## S₂Sn (R-3m), substitutional F impurity at the S site, 6c site at fractional coordinates (0, 0, 0.14), growth optimized for forming this defect
r2SCAN+rVV10 with HSE06 band edges results
remark: further charges may be stable
defect formation energy ΔHD,q (q = +1, EF = EV): -0.95 eV
defect formation energy ΔHD,q (q = -1, EF = EV): 3.20 eV